| formula | symmetry | system | experiment | functional | remark | result |
|---|---|---|---|---|---|---|
| Rb2Ba2BiSb | P-4m2 | - | - | GGA-PBEsol | without LO-TO splitting | top zone-centre optical mode 108 cm⁻¹ |
| Rh3Al | P4/mbm | - | - | SevenNet-l3i5 (machine-learned potential) | - | atomic volume 14.1 A^3/atom |
| zincblende magnesium telluride | - | - | - | PET-MAD-S 1.6 (machine-learned potential) | - | lattice thermal conductivity at 300 K, averaged over x, y and z 17.11 W m⁻¹ K⁻¹; orientation-averaged phonon thermal conductivity at 300 K for isotopically pure material 17.98 W m⁻¹ K⁻¹ |
| AuLi | I41/amd | - | - | GGA-PBEsol | - | mean density of states in a window of roughly ±0.2 eV centred on EF 0.272 states/eV per atom; Fermi-surface average of vF 8.953 10⁵ m/s |
| zirconium monogermanide (ZrGe) | Cmcm | +3% biaxial strain in the (001) plane, other dimensions held | unstrained ZrGe (Pnma): band gap 0 eV (metallic, no gap) | SCAN | - | calculated Eg 0.00 eV |
| GaAl3BAs5 | R3m | -0.75% biaxial strain in the (0001) plane | - | HSE | - | unit cell dimension a 3.869 Å; c-axis lattice parameter 48.24 Å; density 4.270 g/cm³; avg. NN distance rNN 2.329 Å; min. Ga–1NN distance 2.403 Å; distance from Ga to its farthest first-shell neighbor 2.442 Å |
| Ga2In5P7 | Imm2 | - | - | HSE | - | atomic volume 24.1 A^3/atom |
| CuAuSn | P42/mmc | - | - | GGA-PBEsol | - | atomic volume 18.7 A^3/atom |
| CaPtNiGa2 | I-4m2 | - | - | GGA-PBEsol | - | basal-plane resistivity scaling figure of merit (ρ0λ) 14.94 10⁻¹⁶ Ω m²; c-axis resistivity–mean free path product 11.38 10⁻¹⁶ Ω m²; isotropic Poisson ratio (VRH) 0.337; longitudinal sound velocity vl (polycrystalline) 4.152 km/s; transverse acoustic velocity vT in polycrystalline form 2.058 km/s; Debye temperature from elastic wave velocities 266.8 K |
| BaSi6N8O | Imm2 | - | - | r²SCAN | - | lowest zone-centre optic mode frequency (negative when imaginary) 76.08 cm⁻¹; one-third of the trace of the high-frequency dielectric tensor 3.974; mean long-wavelength refractive index 1.993 |
| AlB2N3 | Imm2 | +1% biaxial strain in the (010) plane | - | optB88-vdW | - | atomic volume 7.6 A^3/atom |
| Ag2NiAl3 | P4/mmm | - | - | r²SCAN+rVV10 | - | formation energy from the elements -0.22 eV atom⁻¹ |
| SrPdO3 | P6322 | - | - | r²SCAN+D3(BJ) | - | atomic volume 15.0 A^3/atom |
| ZnSbP | I212121 | on the lattice of ZnAsP | - | LDA | without LO-TO splitting | top zone-centre optical mode 396 cm⁻¹ |
| Rb2YScSe4 | P2/m | +2.4% uniaxial strain along [001], other dimensions held | - | PET-OMAD-S (machine-learned potential) | - | total energy per atom referenced to zero strain 3.537 meV atom⁻¹; axial stress under uniaxial loading (tensile positive) 1.640 GPa |
| In3Al2P2Bi3 | R3m | - | - | r²SCAN | - | formation energy from the elements -0.09 eV atom⁻¹ |